Simulation summary

Crystal & Case & Method & Remark & Result \\
\hline
interstitial fluorine at the coincidence interface of Al$_3$Sc(111) and wurtzite AlN(000$\bar{1}$) with N termination & most stable interstitial site, one solute atom per 1.16 nm², matched at 4:13 surface cells, rotated by 13.9°, AlN strained by 3.2% and 3.2% & DFT-r2SCAN & not checked against measurements; an idealized interface, with no sites tried inside the AlN & segregation energy, E$_{seg}$, with the solute at an interstitial site in bulk Al$_3$Sc as reference (negative for attraction) -2.31 eV \\
carbon interstitial at the coincident-site interface joining Al$_3$Sc(111) to the N-terminated WC-type TaN(0001) face & 1 solute per 0.87 nm², 1:4 surface unit cell match, twist angle 0°, TaN strain -1.6% and -1.6% & DFT-PBEsol & not checked against measurements; an idealized interface, with no sites tried inside the TaN & minimum segregation energy over all sites, referenced to an interstitial site in bulk Al$_3$Sc (negative = attractive) -0.08 eV \\
interstitial F at the coincidence interface of Al3Sc(111) with Si-terminated 3C-SiC(111) & 1 solute per 1.16 nm², 4:13 surface unit cell match, twist angle 13.9°, SiC strain 4.1% and 4.1% & DFT-r2SCAN & not checked against measurements; an idealized interface, with no sites tried inside the SiC & minimum segregation energy over all sites, referenced to an interstitial site in bulk Al$_3$Sc (negative = attractive) -1.10 eV \\